DFT results

monoclinic ZrO2 (P21/c) alloyed with Al and Ta at 6.25% and 6.25% of the metal sites, respectively, coherent with the (001) plane of the polar phase at -2% biaxial strain, in its own most stable orientation, one SQS supercell (Zr28Al2Ta2O64) | r²SCAN+rVV10 | effective coordination number around Al: 5.5 | mean Al bond length: 1.939 Å | effective coordination number around Zr: 6.6 | mean Zr bond length: 2.121 Å | effective coordination number around Ta: 6.6 | mean Ta bond length: 2.029 Å
wurtzite Al0.75Sc0.25N co-doped with 4.17% C and 4.17% O on the anion sublattice, 0 GPa, Al36Sc12C2N44O2 quasirandom supercell, single configuration | r²SCAN+rVV10 | effective coordination number around Al: 4.0 | mean Al bond length: 1.902 Å | effective coordination number around Sc: 4.0 | mean Sc bond length: 2.087 Å | effective coordination number around N: 3.8 | mean N bond length: 1.925 Å